DFT results

Formula, System, Functional, Remark, Result
splitting of surface-bound C₂H₆ into surface-bound C₂H₅ and one hydrogen adatom on the molybdenum/silicon-terminated (110) face of tetragonal MoSi₂, -, harmonic transition-state theory on RPBE//rev-vdW-DF2, -, "log10 k_b (s⁻¹ per site, unit coverages) at 300 °C 9.3; log10 γ at 300 °C, γ = reaction probability per gas-surface collision -12.9"
"Si₃H₈* → SiH₃SiH₂SiH₂* + H* on CoSi₂(111), Si-terminated, 0.7 iPr-DAD nm⁻² precoverage", "1.49 nm² cell, iPr-dad: 1,4-diisopropyl-1,4-diazabutadiene", harmonic transition-state theory on rev-vdW-DF2, this method missed its lab check on clean surfaces' barriers; an adsorbed state may be short-lived, "log10 k_b (s⁻¹ per site, unit coverages) at 300 °C 0.7"
decomposition of surface-bound CH₃CH₂I to surface-bound CH₃CHI and H on Ir(111) with 7.8 coadsorbed CO per nm², lateral cell area: 1.03 nm², harmonic transition-state theory on RPBE//rev-vdW-DF2, "the layer rearranges into a higher form than its reference, and a lower one may exist; an adsorbed state may be short-lived; the barrier may be too high, as the path starts above the reactants' lowest state", "log10 k_b (s⁻¹ per site, unit coverages) at 300 °C 6.3"
Si₂H₆* → SiH₃SiH₂* + H* on Rh(111) with 2.5 Me-amd per nm², "1.57 nm² cell, Me-amd: N,N'-dimethylacetamidinate", harmonic transition-state theory on r²SCAN+rVV10//rev-vdW-DF2, the same calculation in rev-vdW-DF2 missed its lab check on clean surfaces' barriers; an adsorbate has partly split; the saddle has no imaginary mode on a rigid slab; the saddle is mainly another motion than the bond's breaking; the slab's lower magnetic state isn't used; further bonds break past the saddle, "log10 k_b (s⁻¹ per site, unit coverages) at 300 °C -33.0"